Computed values

At the HSE06 hybrid DFT level, NbIr2 [I4/mmm] (remark: doubtful: it relaxed to a cell whose proportions differ from the given one's by over 8%) shows a minimum optical phonon frequency ω_min at the Γ point (imaginary modes negative) of 54.63 cm⁻¹.
According to DFT (PBEsol), BeZn5S6 [P3m1] has a minimum optical phonon frequency ω_min at the Γ point (imaginary modes negative) of 44.34 cm⁻¹, a mean high-frequency relative permittivity of 5.905, a long-wavelength index of refraction (isotropic average) of 2.430 and a linear birefringence (e-ray index minus o-ray index) of 0.042.
According to BEEF-vdW, TiAl3-type TaNi3 (biaxial ε_∥ = -1.2%, (001) plane) has a minimum optical phonon frequency ω_min at the Γ point (imaginary modes negative) of 154.5 cm⁻¹.
At the r2SCAN meta-GGA level, Cu2HgGeTe2SSe [Cm] (uniaxial [001] strain of +2.4%, laterally clamped) shows a minimum optical phonon frequency ω_min at the Γ point (imaginary modes negative) of 23.27 cm⁻¹.
According to DFT (PBEsol), Li2Ga2Se3Te [C2] (+1% biaxial strain in the (010) plane) has a minimum optical phonon frequency ω_min at the Γ point (imaginary modes negative) of 59.75 cm⁻¹, a mean high-frequency relative permittivity of 6.510 and a long-wavelength index of refraction (isotropic average) of 2.551.
At the rVV10 level, α-MgCl2 [R-3m] shows a minimum optical phonon frequency ω_min at the Γ point (imaginary modes negative) of 155.8 cm⁻¹.
At the PET-MAD-S 1.6+D3(BJ) (machine-learned potential) level, BSi2As [I-42d] ((001)-plane biaxial strain: +1.5%, cell clamped out of plane) shows a minimum optical phonon frequency ω_min at the Γ point (imaginary modes negative) of 156.2 cm⁻¹.
At the DFT (PBEsol) level, Si2CN4 [Aea2] shows a minimum optical phonon frequency ω_min at the Γ point (imaginary modes negative) of 94.51 cm⁻¹, a mean high-frequency relative permittivity of 3.567 and a long-wavelength index of refraction (isotropic average) of 1.889.